Simulation summary

crystal	space group	system	functional	position of the defect's donor level below E_CBM [eV]	acceptor level above the VBM [eV]	deepest defect energy level (above the VBM or below the CBM, whichever is closer) [eV]
β-CuSCN	P63mc	Si_{S}	r2SCAN, against HSE06's band edges	2.62	1.61	1.59